First-principles data

With r²SCAN, we obtain for La on Zr's site next to Ti on Hf's site in HfZrO4 (Pc) (an ordered alloy, in its lowest form at each charge) (remark: the pair may not be bound; not checked against measurements) a triple acceptor level (2-/3-) above E_v of 4.42 eV, a pressure coefficient of the energy separation from the VBM up to the (-2/-3) level of 24 meV/GPa and a pressure dependence of the (-2/-3) level depth below E_C, d(E_C − E_T)/dP of -11 meV/GPa.

With HSE06, we obtain for an interstitial silver atom in hexagonal MoTe2 (remark: a lower state may be missing; a less sure level; may be too deep; less sure for a partly filled d or f shell; this method missed its lab check) a donor level (1+/0) above E_v of 1.06 eV and a donor level (1+/0) below E_c of 0.15 eV.

With HSE06, we obtain for Ir on Ta's site in Aurivillius-phase SrBi2Ta2O9 (Cmc21) (remark: spin-orbit coupling matters here, and is left out; less sure for a partly filled d or f shell; the host's gap is unsure) a donor level (1+/0) above E_v of 1.18 eV, a donor level (1+/0) below E_c of 2.58 eV, an acceptor level (0/1-) above E_v of 1.99 eV, an acceptor level (0/1-) below E_c of 1.77 eV, a double acceptor level (1-/2-) above E_v of 2.28 eV and a double acceptor level (1-/2-) below E_c of 1.48 eV.

Calculations on Ir on Ga's site in zinc-blende GaP (F-43m) (net spin 3 μB at charge -1 and 2 μB at charge -2) with HSE06 (remark: the spin is unsure) yield a double acceptor level (1-/2-) above E_v of 1.85 eV and a double acceptor level (1-/2-) below E_c of 0.41 eV.

Calculations on a palladium atom occupying an aluminum lattice site in YAl3N4 (Cm, no. 8) (ordered-alloy cell, site 2a, N coordination number 4, mean interatomic distance to these N atoms 1.95 Å) with r²SCAN with HSE06 band edges (remark: less sure for a partly filled d or f shell; the host's gap may be too narrow) yield an acceptor level (0/1-) above E_v of 1.93 eV, an acceptor level (0/1-) below E_c of 1.78 eV, a double acceptor level (1-/2-) above E_v of 2.55 eV, a double acceptor level (1-/2-) below E_c of 1.16 eV, a triple acceptor level (2-/3-) above E_v of 3.28 eV and a triple acceptor level (2-/3-) below E_c of 0.43 eV.

With HSE06, we obtain for a phosphorus atom occupying a silicon lattice site in Si2N2O (Cmc2_1, no. 36) (total magnetization (μB): 0 for q = +1, 1 for q = 0) (remark: one charge is never the lowest (negative U)) a donor level (1+/0) above E_v of 5.39 eV and a donor level (1+/0) below E_c of 1.21 eV.

Calculations on an additional Y atom dissolved in a-SiC:H (42% H) (averaged over cells with only the lowest-energy site of each counted) with r²SCAN (remark: not checked against measurements; the glass is a bond-switching model; a charge between them is left out, as it didn't stay on the guest; inside a band) yield a transition level (3+/1+) above E_v of -0.27 eV.

Calculations on a rhodium atom occupying a zinc lattice site in ordered Mg0.5Zn0.5O (Pmc2_1, no. 26) (ordered alloy) with HSE06 (remark: less sure for a partly filled d or f shell; the host's gap may be too narrow) yield a double donor level (2+/1+) above E_v of 0.92 eV, a double donor level (2+/1+) below E_c of 2.95 eV, a donor level (1+/0) above E_v of 2.05 eV and a donor level (1+/0) below E_c of 1.82 eV.

With HSE06, we obtain for a tungsten atom occupying an aluminum lattice site in ordered In0.25Al0.75As (P-43m, no. 215) (ordered alloy) (remark: spin-orbit coupling matters here, and is left out; less sure for a partly filled d or f shell) a donor level (1+/0) above E_v of 1.14 eV, a donor level (1+/0) below E_c of 1.01 eV, an acceptor level (0/1-) above E_v of 1.78 eV and an acceptor level (0/1-) below E_c of 0.37 eV.

Calculations on an adatom of Cr on free-standing monolayer 1T-HfS2 with dielectric-dependent range-separated hybrid r²SCAN (remark: such values missed their lab check) yield an acceptor level (0/1-) above E_v of 2.65 eV, an acceptor level (0/1-) below E_c of 0.41 eV and a Fermi-level position of the 0/-1 charge-state transition, with the vacuum level as zero of -4.85 eV.

Calculations on a boron interstitial in BN (F-43m, no. 216) (total magnetization (μB): 1 for q = +2, 0 for q = +1) with HSE06 (remark: one charge is never the lowest (negative U)) yield a double donor level (2+/1+) above E_v of 1.19 eV and a double donor level (2+/1+) below E_c of 4.60 eV.

Calculations on Pt on Nb's site in ferroelectric LiNbO3 (R3c) with G0W0 from r²SCAN + r²SCAN relaxation energies (remark: spin-orbit coupling matters here, and is left out; less sure for a partly filled d or f shell; a charge may not be stable; the host's gap is unsure; not converged with the cell's size; not checked against measurements) yield a double acceptor level (1-/2-) above E_v of 4.23 eV.

Calculations on a chlorine atom occupying an oxygen lattice site next to a silicon atom occupying an aluminum lattice site in alpha-Al2O3 (R-3c, no. 167) (most favourable atomic arrangement for each defect charge) with DD-r²SCAN (remark: the pair may not be bound; its two charges lie on unlike sites or axes; not checked against measurements) yield a transition level (2+/0) above E_v of 7.41 eV, a pressure coefficient of the energy separation from the VBM up to the (+2/0) level of 27 meV/GPa and a pressure dependence of the (+2/0) level depth below E_C, d(E_C − E_T)/dP of 23 meV/GPa.

With HSE06, we obtain for a titanium atom occupying a hafnium lattice site next to an interstitial nitrogen atom in m-HfO2 (spin state with total moment 0 μB for defect charge +1 and 1 μB for defect charge 0, metastable form of the defect at charge +1) (remark: one charge is never the lowest (negative U)) a donor level (1+/0) above E_v of 1.74 eV and a donor level (1+/0) below E_c of 3.98 eV.

Calculations on an interstitial palladium atom in ordered AlSb0.125As0.875 (F-43m, no. 216) (ordered alloy) with r²SCAN with HSE06 band edges (remark: a lower state may be missing; less sure for a partly filled d or f shell) yield a donor level (1+/0) above E_v of 0.30 eV and a donor level (1+/0) below E_c of 1.35 eV.

With HISS, we obtain for N on O's site in anatase TiO2 (I41/amd) (net spin 1 μB at charge +6 and 0 μB at charge +5, in a metastable form at charge +6) (remark: it has rearranged away from the named sites; one charge is never the lowest (negative U); an unsure charge correction; the host itself traps this carrier about as well; this method missed its lab check) a transition level (6+/5+) above E_v of 0.99 eV and a transition level (6+/5+) below E_c of 3.48 eV.